formula & space group & method & net magnetic moment μ [μB/atom] \\
\hline
Mn₂O₂Se & I4/mmm, No. 139 & r2SCAN meta-GGA & 0.0 \\
PaPbRb₂Se₄ & P2/m, No. 10 & r²SCAN+rVV10 & 0.0 \\